gas-phase reaction CH3CH(OH)CH2NCH2 → CH3CHCHNCH2 + H2O
functional: ωB97M(2)//PBE0-D3(BJ)
remark: the same calculation in ωB97M-V missed its lab check on main-group barriers
one-step enthalpy of activation, 298 K: 263.2 kJ mol⁻¹

the gas-phase reaction Sn(iBu)Cl3 → SnHCl3 + Me2C=CH2
functional: ωB97M(2)//PBE0-D3(BJ)
remark: not checked against measurements
Δ‡H at 298 K (one step): 266.5 kJ mol⁻¹

the gas-phase reaction AlH2(dmap) → AlH(CH3N(CH2)CH2CH(CH3)O) + H2, dmap: 1-dimethylamino-2-propoxide
functional: r2SCAN-D4//PBE0-D3(BJ)
remark: the same calculation in ωB97M-V missed its lab check on main-group barriers
one-step enthalpy of activation, 298 K: 204.6 kJ mol⁻¹

gas-phase reaction Ti(nBu)Cl3 → TiHCl3 + C4H8, C4H8: 1-butene
functional: ωB97M-V//PBE0-D3(BJ)
remark: not checked against measurements; the saddle lies below the separated products
Δ‡H at 298 K (one step): 122.5 kJ mol⁻¹
single-step Gibbs free energy barrier at 298 K and 1 bar: 127 kJ mol⁻¹
single-step Gibbs free energy barrier at 500 K and 1 bar: 128 kJ mol⁻¹
single-step Gibbs free energy barrier at 700 K and 1 bar: 130 kJ mol⁻¹